Computed values

Q: What does r²SCAN+D3(BJ) give for perfluoronaphthalene (C₁₀F₈) (+2.4% uniaxial strain along [010], other dimensions held)?
A: The theoretical min. direct gap is 3.295 eV.

Task: estimate the PBEsol result for MgAl2O4 (space group Cmcm).
Answer: E_form -3.01 eV/atom
In experiments on MgAl2O4 (Fd-3m), the formation enthalpy is -2299.1 kJ/mol (298.15 K, oxide melt solution calorimetry).